Calculated properties

hybrid DFT (HSE06) predicts that neutral Sb_i in La3SSb2 (P-3m1) (24-atom supercell) (remark: doubtful: the average over energy may be far from the value at the Fermi level itself, and can even change the other way) has a DOS within ~0.4 eV of EF of 0.185 states/eV per atom.